{"formula": "CoUS₃", "sg": "Pnma", "xc": "DFT (r2SCAN)", "states at the Fermi level [per eV per atom]": 0.28}